First-principles data

F adatom on the mixed Al/Sc-terminated Al$_{3}$Sc(111) surface, 1.1 F atoms/nm², most stable site by r²SCAN+rVV10 on rescaled rev-vdW-DF2 geometries (remark: the same calculation in rev-vdW-DF2 missed its lab check on pure metals) -> adsorption energy (F taken from gaseous HF minus ½ H2, negative if exothermic) -1.93 eV
a-InGaZnO$_{4}$ containing one V_O (cooling rate = 270 K/ps), 168-atom sample no. 3 by HISS + transition-state theory with r²SCAN prefactors (remark: a learned potential made the glass; not checked against measurements; corrected for the glass's own relaxation) -> log10 of the defect's diffusivity in cm²/s (at 100 °C, Fermi level at the conduction band minimum, with trapping at charge 0) -31.9, log10 of the defect's diffusivity in cm²/s (at 200 °C, Fermi level at the conduction band minimum, with trapping at charge 0) -25.3, log10 of the defect's diffusivity in cm²/s (at 300 °C, Fermi level at the conduction band minimum, with trapping at charge 0) -20.9, log10 of the defect's diffusivity in cm²/s (at 400 °C, Fermi level at the conduction band minimum, with trapping at charge 0) -17.9